Q: What does r2SCAN meta-GGA give for tetragonal Y-Co-Cu compound Y3Co2Cu in P4/mmm?
A: The Y 4d orbital occupancy per atom is 2.3, the DOS-weighted average of E − E_F over occupied Y 4d states is -1.80 eV, the Co 3d orbital occupancy per atom is 7.8, the DOS-weighted average of E − E_F over occupied Co 3d states is -1.75 eV, the Cu 3d orbital occupancy per atom is 9.7 and the DOS-weighted average of E − E_F over occupied Cu 3d states is -3.11 eV.

Task: estimate the r2SCAN meta-GGA result for tetragonal ordered LiHg0.2Cd0.8 in P4/mmm.
Answer: Hg 5d orbital occupancy per atom 10, DOS-weighted average of E − E_F over occupied Hg 5d states -7.65 eV, Cd 4d orbital occupancy per atom 10 and DOS-weighted average of E − E_F over occupied Cd 4d states -9.11 eV

Q: What does r2SCAN meta-GGA give for rhombohedral GdGaF6 (gadolinium gallium fluoride) in R-3?
A: The Gd 5d orbital occupancy per atom is 0.9, the band center ε_5d − E_VBM of occupied Gd states is -2.12 eV, the Gd 4f orbital occupancy per atom is 7.1, the band center ε_4f − E_VBM of occupied Gd states is -0.67 eV, the Ga 4s orbital occupancy per atom is 0.4 and the band center ε_4s − E_VBM of occupied Ga states is -5.01 eV.

Task: estimate the r2SCAN+rVV10 result for rhombohedral AuLaSSb in R-3m.
Answer: La 5d orbital occupancy per atom 1.9, La 4f orbital occupancy per atom 0.2, DOS-weighted average of E − E_F over occupied La 4f states -2.57 eV, Au 5d orbital occupancy per atom 9.6, DOS-weighted average of E − E_F over occupied Au 5d states -5.11 eV and Sb 5s orbital occupancy per atom 1.7

Task: estimate the r2SCAN+U result for monoclinic Rb2GaPuBr6 (rubidium gallium plutonium bromide) in P2_1/c.
Answer: Pu 5f orbital occupancy per atom 5.3, band center ε_5f − E_VBM of occupied Pu states -0.69 eV, Br 4p orbital occupancy per atom 5.4 and band center ε_4p − E_VBM of occupied Br states -2.09 eV

Task: estimate the r2SCAN meta-GGA result for trigonal Sr3Ni2Zn2As4 (strontium nickel zinc arsenide) in P-3m1.
Answer: Ni 3d orbital occupancy per atom 9.0, DOS-weighted average of E − E_F over occupied Ni 3d states -1.30 eV, Zn 3d orbital occupancy per atom 10, DOS-weighted average of E − E_F over occupied Zn 3d states -7.20 eV, As 4s orbital occupancy per atom 1.7 and DOS-weighted average of E − E_F over occupied As 4s states -10.90 eV

Q: What does r2SCAN meta-GGA give for monoclinic Rb8ZrMo6O24 (rubidium zirconium molybdenum oxide) in C2/m?
A: The O 2p orbital occupancy per atom is 4.8 and the band center ε_2p − E_VBM of occupied O states is -1.56 eV.

Q: What does r2SCAN meta-GGA give for hexagonal BaCuP (barium copper phosphide) in P-6m2?
A: The Ba 5p orbital occupancy per atom is 6.0, the DOS-weighted average of E − E_F over occupied Ba 5p states is -13.90 eV, the Cu 3d orbital occupancy per atom is 9.8, the DOS-weighted average of E − E_F over occupied Cu 3d states is -3.24 eV, the P 3p orbital occupancy per atom is 4.7 and the DOS-weighted average of E − E_F over occupied P 3p states is -2.90 eV.

Task: estimate the r2SCAN+rVV10 result for triclinic C13H18ClNO2S in P-1.
Answer: N 2p orbital occupancy per atom 3.9, band center ε_2p − E_VBM of occupied N states -4.50 eV, S 3p orbital occupancy per atom 1.5, band center ε_3p − E_VBM of occupied S states -6.93 eV, Cl 3p orbital occupancy per atom 5.2 and band center ε_3p − E_VBM of occupied Cl states -2.01 eV

Q: What does r2SCAN+rVV10 give for monoclinic Rb2NaTlBr6 (rubidium sodium thallium bromide) in P2_1/c?
A: The Rb 4p orbital occupancy per atom is 6.0, the band center ε_4p − E_VBM of occupied Rb states is -8.77 eV, the Tl 6s orbital occupancy per atom is 1.1, the band center ε_6s − E_VBM of occupied Tl states is -5.32 eV, the Tl 6p orbital occupancy per atom is 1.4 and the Br 4p orbital occupancy per atom is 5.5.

Q: What does r2SCAN+rVV10 give for AuSbSe in Pca21?
A: The Se 4p orbital occupancy per atom is 4.5 and the band center ε_4p − E_VBM of occupied Se states is -3.33 eV.

Q: What does r2SCAN meta-GGA give for Ca3CuGa3Ge2 in P-62m?
A: The Cu 3d orbital occupancy per atom is 9.7, the DOS-weighted average of E − E_F over occupied Cu 3d states is -3.25 eV, the Ga 4s orbital occupancy per atom is 1.3, the DOS-weighted average of E − E_F over occupied Ga 4s states is -6.21 eV, the Ga 4p orbital occupancy per atom is 2.5 and the DOS-weighted average of E − E_F over occupied Ga 4p states is -3.02 eV.

Task: estimate the r2SCAN meta-GGA result for orthorhombic Li-Ca-Hg compound LiCaHg in Cmcm.
Answer: Hg 5d orbital occupancy per atom 10 and DOS-weighted average of E − E_F over occupied Hg 5d states -7.56 eV

Q: What does r2SCAN meta-GGA give for orthorhombic Sr3Co2Ni4P6 (strontium cobalt nickel phosphide) in Immm?
A: The Co 3d orbital occupancy per atom is 7.9, the DOS-weighted average of E − E_F over occupied Co 3d states is -2.56 eV, the Ni 3d orbital occupancy per atom is 8.9, the DOS-weighted average of E − E_F over occupied Ni 3d states is -2.66 eV, the P 3p orbital occupancy per atom is 4.1 and the DOS-weighted average of E − E_F over occupied P 3p states is -4.18 eV.

Q: What does r2SCAN meta-GGA give for monoclinic Hf-Au-Zn compound HfAu8Zn2 in C2/m?
A: The Hf 5d orbital occupancy per atom is 3.2, the DOS-weighted average of E − E_F over occupied Hf 5d states is -3.64 eV, the Au 5d orbital occupancy per atom is 9.7, the DOS-weighted average of E − E_F over occupied Au 5d states is -5.07 eV, the Zn 3d orbital occupancy per atom is 10 and the DOS-weighted average of E − E_F over occupied Zn 3d states is -7.87 eV.

Task: estimate the r2SCAN+U result for trigonal Cu2FeScO4 (copper iron scandium oxide) in P-3m1.
Answer: Cu 3d orbital occupancy per atom 9.6, band center ε_3d − E_VBM of occupied Cu states -1.42 eV, Fe 3d orbital occupancy per atom 5.7, band center ε_3d − E_VBM of occupied Fe states -6.97 eV, Sc 3d orbital occupancy per atom 1.2 and band center ε_3d − E_VBM of occupied Sc states -4.55 eV

Task: estimate the r2SCAN meta-GGA result for orthorhombic FeSeTe in Pmn2_1.
Answer: Fe 3d orbital occupancy per atom 6.5, DOS-weighted average of E − E_F over occupied Fe 3d states -3.17 eV, Te 5s orbital occupancy per atom 1.9, DOS-weighted average of E − E_F over occupied Te 5s states -11.75 eV, Te 5p orbital occupancy per atom 4.3 and DOS-weighted average of E − E_F over occupied Te 5p states -3.57 eV

Task: estimate the r2SCAN meta-GGA result for monoclinic O8P2PtSr in C2/c.
Answer: Pt 5d orbital occupancy per atom 7.6, band center ε_5d − E_VBM of occupied Pt states -3.87 eV, P 3p orbital occupancy per atom 1.1, band center ε_3p − E_VBM of occupied P states -5.85 eV, O 2p orbital occupancy per atom 5.0 and band center ε_2p − E_VBM of occupied O states -3.78 eV

Q: What does r2SCAN meta-GGA give for Tb3SbO7 in Cmcm?
A: The Tb 5d orbital occupancy per atom is 1.2, the band center ε_5d − E_VBM of occupied Tb states is -2.53 eV, the Sb 5s orbital occupancy per atom is 0.7, the band center ε_5s − E_VBM of occupied Sb states is -8.00 eV, the Sb 5p orbital occupancy per atom is 1.1 and the band center ε_5p − E_VBM of occupied Sb states is -4.75 eV.

Task: estimate the r2SCAN+U result for orthorhombic CsCeF4 (cesium cerium fluoride) in Pnma.
Answer: F 2p orbital occupancy per atom 5.6 and band center ε_2p − E_VBM of occupied F states -5.07 eV

Q: What does r2SCAN+rVV10 give for orthorhombic LaTe2 (lanthanum telluride) in Pma2?
A: The La 5d orbital occupancy per atom is 1.9, the La 4f orbital occupancy per atom is 0.2, the DOS-weighted average of E − E_F over occupied La 4f states is -2.09 eV, the Te 5s orbital occupancy per atom is 1.7, the DOS-weighted average of E − E_F over occupied Te 5s states is -11.39 eV and the Te 5p orbital occupancy per atom is 4.3.

Q: What does r2SCAN meta-GGA give for monoclinic Mg-Pt-Al compound Mg2Pt2Al3 in C2/m?
A: The Pt 5d orbital occupancy per atom is 9.2, the DOS-weighted average of E − E_F over occupied Pt 5d states is -4.27 eV, the Al 3p orbital occupancy per atom is 2.5 and the DOS-weighted average of E − E_F over occupied Al 3p states is -3.76 eV.

Q: What does r2SCAN meta-GGA give for monoclinic Mg2MnTi2S6 (magnesium manganese titanium sulfide) in C2/m?
A: The Mn 3d orbital occupancy per atom is 5.3, the DOS-weighted average of E − E_F over occupied Mn 3d states is -3.40 eV, the Ti 3d orbital occupancy per atom is 2.7, the DOS-weighted average of E − E_F over occupied Ti 3d states is -3.05 eV, the S 3p orbital occupancy per atom is 5.0 and the DOS-weighted average of E − E_F over occupied S 3p states is -4.08 eV.

Q: What does r2SCAN meta-GGA give for orthorhombic Nb-Mo-Pd compound NbMoPd4 in Pmmm?
A: The Nb 4d orbital occupancy per atom is 4.1, the DOS-weighted average of E − E_F over occupied Nb 4d states is -2.62 eV, the Mo 4d orbital occupancy per atom is 5.1, the DOS-weighted average of E − E_F over occupied Mo 4d states is -2.63 eV, the Pd 4d orbital occupancy per atom is 9.2 and the DOS-weighted average of E − E_F over occupied Pd 4d states is -3.53 eV.